Calculated properties

## RaLaNiRuO6 (space group I-4)
r2SCAN+U results
effective mass of conduction electrons within the a–b plane: 7.2 mₑ
electron effective mass m$_e$* along the c direction: 6.9 mₑ

## Y2RuGa3 (space group R-3m)
DFT-r2SCAN results
Y 4d projected DOS at the Fermi level (states/eV per Y atom): 0.61
Ru 4d projected DOS at the Fermi level (states/eV per Ru atom): 1.32
Ga 4s projected DOS at the Fermi level (states/eV per Ga atom): 0.026
Ga 4p projected DOS at the Fermi level (states/eV per Ga atom): 0.27

## Ca$_2$Pt$_4$ZnGe$_3$ (space group P$\bar{4}$m2)
DFT-r2SCAN results
Pt–Ge nearest-neighbor distance: 2.42 angstrom
Pt–Zn nearest-neighbor distance: 2.53 angstrom
Ca–Pt nearest-neighbor distance: 3.22 angstrom

## YHfIn$_6$ (space group P4/mmm)
DFT-r2SCAN results
Hf–In nearest-neighbor distance: 3.15 angstrom
smallest indium–indium separation d$_{min}$: 3.15 angstrom
Y–In nearest-neighbor distance: 3.22 angstrom

## CsHgAuS$_2$ (space group Cmme)
r2SCAN+rVV10 shifted to the HSE06 gap results
refractive index along the a axis at 589 nm: 2.61
n (E ∥ b, λ = 589 nm): 2.50
refractive index for 589 nm light polarised parallel to the c-axis: 2.64

## Ba2CaAu3Sn4 (space group P-4m2)
DFT-r2SCAN results
intraband plasma frequency: 3.19 eV
Fermi velocity v$_F$ (rms): 5.08 ×10⁵ m/s
electrical resistivity times electron MFP: 26.7 ×10⁻¹⁶ Ω m²
plasma frequency along the direction where it is lowest: 2.01 eV
maximum plasma frequency: 3.64 eV
ρ$_{0λ}$ along the best axis: 20.8 ×10⁻¹⁶ Ω m²

## CaIrGe$_2$ (space group Cmcm)
DFT-r2SCAN results
ħω_p (intraband, unscreened): 4.53 eV
minimum Drude plasma frequency over polarization directions: 3.47 eV
lowest plasmon excitation energy: 17.05 eV
percentage of solar radiation absorbed by an opaque slab: 47 %
VLT (10 nm film): 33 %
width of the photon-energy range with hyperbolic dispersion: 0.00 eV

## ZnCrSnS$_4$ (space group Imma)
DFT-r2SCAN results
stiffness matrix element C$_{44}$: 39.6 GPa
stiffness matrix element C$_{55}$: 40.3 GPa
stiffness matrix element C$_{66}$: 21.5 GPa

## PbY5Te4 (space group I4/m)
r2SCAN+rVV10 results
E$_{form}$: -1.44 eV atom⁻¹

## CsCuRhCl$_6$ (space group C2)
DFT-HSE06 results
maximum absolute site-projected moment within Cu spheres: 0.69 μ_B

## Nb$_6$FeAs$_2$ (space group P$\bar{6}$2m)
DFT-r2SCAN results
V/N: 16.6 A^3/atom

## Mn2P5O16 (space group P2/c)
r2SCAN+U results
shear modulus: 38.7 GPa
Young's modulus (Y): 91.9 GPa
lateral contraction ratio ν: 0.19
crystal density: 2.82 g/cm³
bulk modulus under hydrostatic loading: 49.0 GPa
universal elastic anisotropy index: 0.40

## Zr$_3$PtAu$_2$Al$_3$ (space group P$\bar{6}$2m)
DFT-r2SCAN results
Au–Al nearest-neighbor distance: 2.62 angstrom
Pt–Al nearest-neighbor distance: 2.64 angstrom
Zr–Pt nearest-neighbor distance: 2.79 angstrom

## LaMg$_5$Sb$_4$ (space group P$\bar{3}$m1), 121Sb Mössbauer spectroscopy
r2SCAN+rVV10 results
mean isomer shift δ with respect to InSb: 1.40 mm/s

## Ca$_2$As (space group I4/mmm)
r2SCAN+rVV10 results
mean atoms-in-molecules (AIM) charge on Ca: 1.28 e
mean atoms-in-molecules (AIM) charge on As: -2.15 e

## Cs3Ba2PuO6 (space group C2/m)
DFT-r2SCAN results
hole effective mass along b: 8.1 mₑ
m$_h$* at 5° from [10$\bar{1}$]: 18 mₑ
m$_h$* at 9° from [101]: 28 mₑ